r2SCAN+rVV10 gives a free-standing (101) film of 8 cation layers cut from polar orthorhombic (Pca21) Hf0.5Zr0.5O2 (polar axis c, Hf and Zr in alternate planes, with 1 × (OH⁻ added on the positive face and H⁺ added on the negative face) per 37 Å² cell) (remark: not checked against measurements; sensitive to the arrangement of H) an E_vac(P+ face) − E_vac(P− face) of 0.14 eV and an ionisation potential shift relative to the clean slab (measured from the bulk valence band maximum, averaged over the two faces) of -0.45 eV. PBEsol on r2SCAN+rVV10 geometries predicts that a (111)-cut slab of r-phase (R3) HfO₂ with 5 cationic layers and vacuum on both sides (indexed on a 5.1 × 5.1 × 5.1 Å cell, with 4 H2O taken up on each face per 44 Å² cell, faces named by its polarization as cut) (remark: not checked against measurements; the film left that phase as it relaxed, and what it became depends on the search; some molecules are loosely bound and turn easily; sensitive to the arrangement of H) has an E_vac(P+ face) − E_vac(P− face) of 1.44 eV. LDA on r2SCAN+rVV10 geometries gives an isolated slab with 8 metal-atom layers built from bulk ferroelectric Pca21 ZrO₂ in the (101) orientation (P along [001], double-sided H₂O adsorption (3 per face) with 1 H⁺ removed at P+ and re-adsorbed at P−, all per 37 Å² cell) (remark: not checked against measurements; sensitive to the arrangement of H) an E_vac(P+ face) − E_vac(P− face) of -0.30 eV.